With MACE-MPA-0 (machine-learned potential), we obtain for WRh<sub>5</sub> (P-62m) a G<sub>Hill</sub> of 135.1 GPa, an E<sub>VRH</sub> of 351.4 GPa, an elastic tensor component C<sub>11</sub> of 514.6 GPa, an elastic tensor component C<sub>12</sub> of 215.6 GPa, an elastic tensor component C<sub>13</sub> of 179.2 GPa and an elastic tensor component C<sub>33</sub> of 469.3 GPa.
Calculations on ordered ZnS₀.₂₅Se₀.₂₅Te₀.₅ (#160) with vdW-DF-C09 yield a calculated widest gap in the density of states around E<sub>F</sub> of 0.507 eV and a calculated E<sub>gap</sub> (HOMO-LUMO) of 0.507 eV.
Calculations on CaZnPtGe2 (I-4m2) with HSE06 yield a calculated VBM–CBM gap of 0.00 eV.
With PBEsol, we obtain for neutral V<sub>Te</sub> (site 5 of 8) in MgCd<sub>5</sub>Hg<sub>2</sub>Te<sub>8</sub> (Pm) (relative to the pure elements, supercell of 32 atoms) an E<sub>form</sub> of 0.58 eV.